Relaxed structures from a DFT study of interstitial H at the As core of the 90° Shockley partial in AlAs (F-43m)

They can include metastable forms and reference structures, such as a clean host or a free molecule. Learned potentials proposed many of the starting structures, and made any amorphous part.

The defect in the dipole's cell (Al288As288H, charge -1), relaxed in r2SCAN:
577
Lattice="19.6482 -19.728 0.0167 22.0094 19.728 -0.0284 0 0 16.0645" pbc="T T T"
As 20.445 -16.859 0.022
Al 22.742 -16.031 0.022
As 15.7 -13.552 0.018
As 22.635 -13.571 0.013
Al 18.026 -12.728 0.019
As 10.994 -10.265 0.028
As 17.985 -10.265 0.012
Al 20.308 -9.448 0.008
As 20.337 -6.986 0.006
Al 29.487 -6.288 0.013
Al 22.657 -6.162 -0.001
Al 8.61 -6.127 0.024
Al 15.718 -6.143 0.002
As 29.509 -3.868 0.003
As 8.52 -3.671 0.026
Al 3.816 -2.867 0.019
Al 18.209 -2.866 -0.001
As 38.213 -0.422 0.004
Al 1.117 0.411 0.026
Al 7.938 0.4 0.044
As 21.199 2.876 -0.009
Al 16.692 3.765 -0.003
As 30.664 6.107 0.025
As 16.757 6.207 0.003
As 23.641 6.168 -0.004
Al 19.052 7.014 -0.003
Al 25.972 6.979 -0.002
As 26.003 9.445 0.001
As 19.064 9.466 0.004
Al 14.453 10.243 0.02
Al 21.365 10.288 -0.003
Al 28.328 10.274 0.012
As 21.32 12.746 -0.003
As 28.301 12.739 0.001
Al 16.69 13.552 0.018
Al 23.628 13.567 -0.005
As 23.515 16.024 -0.013
Al 18.853 16.848 0.003
As 36.228 -3.723 0.051
Al 31.763 -2.976 0.116
As 31.452 -0.609 0.119
As 3.452 -0.42 0.081
Al 35.845 0.321 0.116
As 14.414 12.688 0.057
Al 13.978 0.619 0.252
Al 11.656 0.607 1.364
As 12.258 -3.578 1.864
Al 24.371 0.41 1.923
As 10.976 2.932 1.924
As 16.999 -16.849 2.033
Al 19.307 -16.019 2.033
As 19.185 -13.559 2.025
As 26.074 -13.53 1.993
Al 14.534 -12.716 2.032
Al 21.495 -12.741 2.02
As 21.45 -10.283 2.015
As 28.343 -10.281 1.993
As 14.491 -10.248 2.021
Al 23.756 -9.46 2.012
Al 30.661 -9.519 2.006
Al 9.828 -9.402 2.039
Al 16.832 -9.432 2.023
As 30.646 -7.091 2.005
As 16.859 -6.967 2.025
As 23.769 -7.007 2.01
As 9.842 -6.91 2.029
Al 19.197 -6.154 2.016
Al 26.077 -6.21 2.002
Al 12.191 -6.06 1.958
As 26.146 -3.756 1.998
As 5.034 -3.673 2.035
As 19.326 -3.692 2.019
Al 28.45 -2.985 1.999
Al 21.667 -2.86 2
Al 14.701 -2.815 1.988
As 28.702 -0.535 2.011
As 22.013 -0.41 1.987
As 34.586 -0.416 2.046
Al 17.544 0.413 2.029
Al 39.351 0.415 1.997
As 4.237 2.866 2.009
As 17.771 2.873 2.004
As 24.695 2.866 1.986
Al 20.073 3.71 2.003
Al 27.062 3.659 1.985
Al 6.499 3.751 1.969
Al 13.241 3.797 1.97
Al 34.719 3.778 2.023
As 27.147 6.134 2.001
As 13.302 6.232 2.002
As 20.18 6.17 2.005
As 34.179 6.155 2.016
Al 29.489 6.947 2.039
Al 8.723 7.009 1.958
Al 15.606 7.001 2.009
Al 22.49 7.001 2.003
As 15.61 9.445 2.02
As 29.518 9.436 2.021
As 22.522 9.463 2.006
Al 17.903 10.274 2.01
Al 24.839 10.288 2.007
As 17.858 12.727 2.012
As 24.81 12.752 2.006
Al 20.15 13.556 2.006
Al 27.131 13.591 2.01
As 20.037 16.011 1.997
Al 22.324 16.846 1.994
As 22.021 19.302 1.998
Al 32.915 -6.213 2.081
As 32.867 -3.766 2.148
Al 7.359 -2.794 2.067
Al 35.105 -2.799 2.056
As 15.271 -0.421 2.063
Al 4.655 0.42 2.065
As 31.375 2.632 2.12
H 32.925 2.719 2.121
As 7.034 -0.345 2.186
Al 31.05 0.161 2.318
As 11.798 -0.39 3.678
Al 11.202 -2.76 3.933
Al 35.935 0.35 3.867
Al 27.639 0.384 3.949
As 20.456 -16.854 4.041
Al 22.756 -16.028 4.038
As 22.639 -13.571 4.028
As 15.708 -13.55 4.038
Al 18.032 -12.727 4.033
Al 24.938 -12.747 4.018
As 10.994 -10.274 4.042
As 17.99 -10.268 4.028
As 24.888 -10.296 4.016
Al 20.311 -9.451 4.024
Al 27.193 -9.501 4.005
Al 13.32 -9.395 4.026
As 27.182 -7.065 4.009
As 20.338 -6.992 4.021
As 13.336 -6.908 4
Al 29.499 -6.348 4.012
Al 22.653 -6.165 4.016
Al 15.697 -6.119 4.032
Al 8.683 -6.009 4.04
As 29.485 -3.936 3.99
As 15.798 -3.653 4.039
As 22.767 -3.707 4.013
As 36.273 -3.732 4.02
As 8.716 -3.494 4.046
Al 3.796 -2.876 4.035
Al 25.085 -2.891 4.006
Al 18.181 -2.849 4.023
As 3.46 -0.423 4.03
As 25.341 -0.433 3.998
As 38.281 -0.419 4.017
Al 1.141 0.418 4.019
Al 14.094 0.393 4.038
Al 20.909 0.424 4.022
As 28.174 2.82 4.04
As 14.33 2.865 3.963
As 21.209 2.878 4.008
As 7.573 3.011 4.003
Al 16.626 3.693 4.003
Al 23.539 3.708 3.995
Al 37.87 3.716 4.03
Al 9.874 3.783 3.954
As 9.867 6.228 3.96
As 16.725 6.153 4.013
As 23.652 6.174 4.006
Al 12.164 7.018 4.005
Al 19.026 6.983 4.01
Al 25.981 6.996 4.006
As 19.051 9.44 4.013
As 12.157 9.453 4.011
As 26.024 9.47 4.01
Al 14.461 10.244 4.026
Al 21.353 10.274 4.014
Al 28.354 10.317 4.019
As 14.435 12.684 4.044
As 21.313 12.732 4.013
As 28.361 12.804 4.012
Al 16.711 13.544 4.02
Al 23.619 13.557 4.012
As 23.501 16.015 4.006
Al 18.891 16.849 4.009
As 18.569 -0.407 4.079
As 35.553 2.834 4.082
As 30.657 6.093 4.073
Al 32.996 6.965 4.056
Al 31.709 -3.059 4.198
Al 30.568 3.611 4.221
Al 8.054 0.612 4.279
As 31.21 -0.65 4.736
Al 10.374 0.602 5.388
As 28.903 -0.633 5.773
As 34.901 -0.449 5.93
As 10.988 2.934 5.94
As 19.185 -13.558 6.045
As 26.072 -13.527 6.041
Al 14.533 -12.713 6.044
Al 21.497 -12.74 6.039
As 21.452 -10.281 6.034
As 28.345 -10.279 6.015
As 14.498 -10.245 6.028
Al 23.759 -9.457 6.022
Al 30.656 -9.503 6.037
Al 9.829 -9.4 6.049
Al 16.833 -9.434 6.034
As 30.649 -7.068 6.04
As 16.866 -6.974 6.027
As 23.775 -7.004 6.024
As 9.841 -6.909 6.045
Al 19.2 -6.157 6.028
Al 26.088 -6.217 6.018
Al 12.188 -6.058 6.029
As 26.159 -3.766 6.014
As 5.01 -3.704 6.035
As 19.327 -3.701 6.023
As 12.248 -3.572 6.028
Al 28.474 -3.049 5.987
Al 21.663 -2.866 6.022
Al 35.147 -2.921 6.026
Al 7.323 -2.811 6.038
As 22.002 -0.417 6.033
Al 24.311 0.439 6.013
Al 39.391 0.425 6.013
As 4.227 2.872 6.037
As 17.746 2.871 6.017
As 24.663 2.888 6.02
Al 13.274 3.728 5.98
Al 20.061 3.7 6.012
Al 27.012 3.708 6.021
Al 6.499 3.752 6.037
As 13.298 6.179 5.998
As 20.173 6.164 6.018
As 27.133 6.171 6.024
As 34.215 6.17 6.044
Al 8.726 7.005 5.98
Al 15.596 6.986 6.019
Al 22.486 6.991 6.014
As 15.607 9.434 6.03
As 22.517 9.453 6.02
As 29.512 9.463 6.033
Al 17.905 10.257 6.021
Al 24.835 10.275 6.02
As 17.868 12.708 6.017
As 24.8 12.737 6.018
Al 20.157 13.553 6.023
Al 27.119 13.569 6.015
As 20.05 16.011 6.018
Al 22.338 16.85 6.021
As 22.073 19.314 6.024
As 17.005 -16.848 6.072
Al 19.314 -16.018 6.056
Al 32.951 -6.286 6.083
As 32.924 -3.85 6.141
Al 14.661 -2.791 6.066
As 6.759 -0.412 6.111
Al 4.487 0.41 6.078
Al 17.373 0.424 6.072
Al 34.304 3.709 6.063
Al 29.478 6.985 6.057
As 14.99 -0.346 6.187
As 31.976 2.816 6.152
Al 32.652 0.419 6.4
As 10.227 -0.407 7.686
Al 10.837 -2.785 7.943
As 25.537 -0.417 7.94
Al 27.924 0.41 7.873
Al 35.975 0.385 7.934
As 22.646 -13.561 8.048
Al 24.935 -12.7 8.035
As 17.984 -10.266 8.046
As 24.904 -10.252 8.033
Al 27.216 -9.458 8.022
Al 13.327 -9.423 8.04
Al 20.308 -9.447 8.041
As 13.365 -6.951 8.015
As 20.34 -6.985 8.039
As 27.232 -7.005 8.027
Al 22.661 -6.159 8.033
Al 29.546 -6.224 8.042
Al 15.715 -6.144 8.037
As 29.61 -3.76 8.031
As 36.279 -3.785 8.028
As 15.845 -3.689 8.031
As 22.787 -3.696 8.028
Al 18.203 -2.865 8.035
Al 25.112 -2.867 8.012
As 18.569 -0.422 8.03
As 38.288 -0.431 8.018
Al 20.883 0.43 8.022
As 7.638 2.875 8.017
As 21.19 2.882 8.028
As 28.246 2.856 7.985
As 14.409 3.015 8.015
Al 23.52 3.717 8.027
Al 37.814 3.712 8.042
Al 9.892 3.764 7.954
Al 16.69 3.766 8.027
As 9.862 6.207 7.982
As 16.756 6.209 8.03
As 23.636 6.176 8.03
Al 12.168 6.981 8.007
Al 19.051 7.014 8.029
Al 25.966 6.99 8.036
Al 32.992 6.978 8.048
As 12.16 9.418 8.015
As 19.063 9.466 8.035
As 25.999 9.453 8.035
Al 14.461 10.221 8.046
Al 21.366 10.285 8.031
Al 28.326 10.28 8.044
As 21.322 12.742 8.034
As 28.299 12.745 8.032
Al 16.72 13.496 8.028
Al 23.63 13.564 8.031
As 23.519 16.022 8.03
Al 18.889 16.83 8.027
As 20.457 -16.854 8.068
Al 22.752 -16.023 8.06
As 15.693 -13.552 8.056
Al 18.02 -12.73 8.053
As 10.991 -10.262 8.06
Al 8.609 -6.124 8.056
As 8.519 -3.669 8.058
Al 3.82 -2.869 8.059
As 3.47 -0.42 8.13
Al 1.143 0.417 8.088
Al 7.937 0.4 8.079
As 35.491 2.832 8.055
Al 30.646 3.631 8.102
As 30.657 6.117 8.056
As 14.433 12.663 8.081
Al 31.932 -3.028 8.207
Al 13.978 0.618 8.285
As 32.496 -0.618 8.695
Al 11.656 0.606 9.396
As 34.761 -0.609 9.824
As 12.258 -3.575 9.896
As 28.821 -0.479 9.918
As 26.074 -13.528 10.026
As 21.456 -10.276 10.046
As 28.341 -10.282 10.026
Al 30.657 -9.529 10.035
Al 23.764 -9.448 10.043
As 30.643 -7.099 10.037
As 23.789 -6.992 10.038
Al 19.193 -6.157 10.047
Al 26.1 -6.186 10.031
Al 12.191 -6.058 9.991
As 19.325 -3.694 10.05
As 26.193 -3.725 10.019
Al 21.666 -2.858 10.032
Al 28.505 -2.94 10.026
Al 14.699 -2.813 10.022
As 22.017 -0.407 10.017
Al 24.372 0.425 9.965
Al 39.331 0.428 10.043
As 4.244 2.867 10.045
As 10.976 2.931 9.956
As 17.767 2.878 10.038
As 24.698 2.877 10.017
Al 20.067 3.715 10.041
Al 27.07 3.67 10.025
Al 6.504 3.753 10.002
Al 13.241 3.794 10.002
As 27.146 6.144 10.035
As 34.157 6.084 10.041
As 13.303 6.228 10.034
As 20.177 6.176 10.041
Al 8.723 7.007 9.989
Al 15.608 6.994 10.042
Al 22.488 7.003 10.042
As 29.516 9.45 10.05
As 22.52 9.465 10.044
Al 17.905 10.266 10.047
Al 24.838 10.288 10.045
As 24.81 12.752 10.044
Al 20.152 13.551 10.044
Al 27.131 13.591 10.045
As 20.035 16.009 10.042
Al 22.323 16.847 10.035
As 22.002 19.303 10.043
As 16.991 -16.843 10.067
Al 19.303 -16.015 10.068
As 19.185 -13.556 10.058
Al 14.485 -12.757 10.062
Al 21.497 -12.736 10.053
As 14.479 -10.275 10.053
Al 9.828 -9.395 10.071
Al 16.817 -9.444 10.055
As 16.855 -6.975 10.056
As 9.841 -6.904 10.061
Al 32.936 -6.317 10.13
As 5.035 -3.674 10.074
Al 35.148 -3.041 10.053
Al 7.36 -2.795 10.103
As 15.269 -0.42 10.099
Al 4.663 0.421 10.111
Al 17.54 0.416 10.067
As 31.769 2.781 10.142
Al 34.201 3.582 10.052
Al 29.488 6.964 10.069
As 15.613 9.436 10.055
As 17.86 12.719 10.055
As 32.895 -3.888 10.241
As 7.04 -0.346 10.224
Al 31.068 0.397 10.386
As 11.797 -0.39 11.711
Al 27.72 0.384 11.913
Al 24.937 -12.745 12.05
As 24.888 -10.294 12.048
Al 27.192 -9.498 12.037
As 27.183 -7.059 12.04
As 20.341 -6.994 12.049
As 13.338 -6.908 12.031
Al 29.5 -6.341 12.042
Al 22.657 -6.162 12.042
As 29.493 -3.925 12.016
As 22.78 -3.703 12.035
Al 25.101 -2.881 12.025
Al 11.203 -2.759 11.966
As 25.402 -0.425 12.002
As 38.118 -0.421 11.987
Al 35.733 0.403 11.998
As 28.222 2.823 12.048
As 14.329 2.866 11.998
As 21.209 2.879 12.04
As 35.459 2.857 12.045
As 7.575 3.009 12.036
Al 16.624 3.694 12.039
Al 23.541 3.706 12.03
Al 37.801 3.698 12.033
Al 9.875 3.78 11.987
As 9.865 6.224 11.991
As 23.653 6.172 12.041
Al 12.162 7.012 12.036
Al 19.024 6.987 12.049
Al 25.985 6.992 12.044
Al 32.993 6.967 12.047
As 12.153 9.445 12.041
As 26.026 9.467 12.047
As 28.362 12.804 12.046
Al 23.616 13.558 12.049
As 23.496 16.016 12.045
Al 18.864 16.85 12.041
As 20.46 -16.855 12.069
Al 22.759 -16.026 12.069
As 15.687 -13.565 12.063
As 22.638 -13.57 12.06
Al 18.015 -12.739 12.062
As 10.995 -10.27 12.07
As 17.983 -10.276 12.057
Al 20.306 -9.454 12.053
Al 13.32 -9.396 12.051
Al 15.698 -6.119 12.062
Al 8.684 -6.009 12.074
As 36.258 -3.753 12.105
As 15.8 -3.653 12.07
As 8.717 -3.494 12.08
Al 3.792 -2.876 12.072
Al 18.183 -2.848 12.054
As 3.447 -0.424 12.067
As 18.575 -0.406 12.111
Al 1.123 0.416 12.062
Al 14.092 0.394 12.073
Al 20.918 0.424 12.058
Al 30.629 3.629 12.139
As 30.652 6.114 12.095
As 16.724 6.154 12.05
As 19.047 9.446 12.057
Al 14.464 10.213 12.07
Al 21.351 10.275 12.052
Al 28.354 10.317 12.053
As 14.439 12.645 12.109
As 21.308 12.735 12.054
Al 16.707 13.519 12.072
Al 31.712 -3.038 12.227
Al 8.058 0.611 12.315
As 31.213 -0.619 12.631
Al 10.377 0.602 13.423
As 28.898 -0.642 13.78
As 28.338 -10.288 14.045
Al 26.077 -6.218 14.048
As 26.144 -3.766 14.038
Al 28.464 -3.061 14.025
Al 21.674 -2.866 14.048
Al 24.359 0.422 14.04
Al 39.272 0.407 14.029
As 10.989 2.935 13.974
As 24.676 2.876 14.042
Al 13.274 3.729 14.015
Al 20.063 3.698 14.045
Al 27.031 3.678 14.034
As 13.297 6.18 14.032
Al 8.723 6.999 14.01
Al 22.488 6.989 14.048
Al 27.12 13.567 14.049
As 21.991 19.315 14.036
As 16.987 -16.855 14.058
Al 19.301 -16.027 14.072
As 19.175 -13.566 14.072
As 26.069 -13.531 14.072
Al 14.532 -12.713 14.07
Al 21.489 -12.746 14.068
As 21.445 -10.286 14.063
As 14.499 -10.245 14.056
Al 23.752 -9.462 14.053
Al 30.649 -9.511 14.065
Al 9.83 -9.402 14.077
Al 16.834 -9.434 14.063
As 30.629 -7.08 14.072
As 16.869 -6.974 14.056
As 23.766 -7.009 14.052
As 9.842 -6.911 14.077
Al 32.925 -6.282 14.12
Al 19.204 -6.157 14.057
Al 12.189 -6.058 14.059
As 5.011 -3.706 14.067
As 19.335 -3.7 14.05
As 12.25 -3.572 14.06
Al 35.086 -2.915 14.102
Al 7.324 -2.812 14.07
Al 14.663 -2.791 14.097
As 6.759 -0.414 14.142
As 22.034 -0.419 14.054
As 34.82 -0.448 14.063
Al 4.487 0.409 14.106
Al 17.377 0.423 14.104
As 31.965 2.837 14.131
As 4.227 2.87 14.067
As 17.747 2.87 14.05
Al 6.499 3.75 14.068
Al 34.28 3.715 14.07
As 27.141 6.15 14.057
As 20.174 6.162 14.052
As 34.215 6.176 14.052
Al 15.596 6.983 14.06
Al 29.479 6.981 14.084
As 15.606 9.43 14.08
As 22.519 9.451 14.054
As 29.513 9.461 14.067
Al 17.898 10.268 14.066
Al 24.837 10.273 14.053
As 17.854 12.723 14.081
As 24.801 12.735 14.051
Al 20.144 13.565 14.059
As 20.024 16.026 14.056
Al 22.316 16.857 14.051
As 32.871 -3.853 14.184
As 14.992 -0.345 14.22
Al 32.545 0.42 14.375
As 10.228 -0.408 15.719
Al 28.015 0.336 15.924
As 13.367 -6.95 16.046
Al 25.106 -2.863 16.045
Al 10.838 -2.787 15.975
As 25.563 -0.426 15.984
Al 20.9 0.423 16.043
As 28.228 2.812 16.016
As 35.54 2.822 16.026
As 7.637 2.875 16.049
As 14.41 3.016 16.049
Al 30.588 3.624 16.024
Al 37.859 3.708 16.047
Al 9.891 3.766 15.987
As 9.861 6.208 16.015
Al 12.167 6.986 16.04
Al 32.997 6.976 16.045
As 12.157 9.424 16.047
Al 24.923 -12.716 16.066
As 24.883 -10.273 16.064
Al 27.193 -9.49 16.054
Al 13.33 -9.421 16.066
As 27.182 -7.051 16.059
As 15.849 -3.688 16.061
As 22.783 -3.7 16.059
As 18.58 -0.424 16.056
Al 23.531 3.707 16.051
